Within AM05, Cd2 S1 Se2 Zn1 [Imm2] is found to have a formation energy per atom of -0.59 eV per atom.
Cd1 Na1 O4 P1 [I-4] was studied in r²SCAN, where its formation energy per atom equals -2.16 eV per atom.
Within BLYP+D3(BJ)+SOC, Cd1 H6 Ir1 K1 [F-43m] is found to have a formation energy per atom of -0.13 eV per atom.
NbTi2Ru3 [P4/mmm] was studied in OFR2, where its formation energy per atom equals -0.60 eV per atom.